{"formula": "Cs3AgFeO4", "sg": "No. 15", "xc": "r²SCAN", "magnetic moment per atom [Bohr magnetons per atom]": 0.00}
{"formula": "SrCa2N", "sg": "No. 74", "xc": "r²SCAN", "cell volume per atom [Å^3/atom]": 29.7}
{"formula": "Lu3Zn2P3S2", "sg": "No. 160", "xc": "r2SCAN+rVV10", "cell volume per atom [Å^3/atom]": 20.5}
{"formula": "α-AlPO4", "xc": "PET-MAD corrected by r2SCAN", "mean αL (300–1200 K) from MD with a DFT-corrected interatomic potential [ppm/K]": 14.5, "magnitude of the mean linear thermal expansion coefficient from 300 to 1200 K [ppm/K]": 14.5}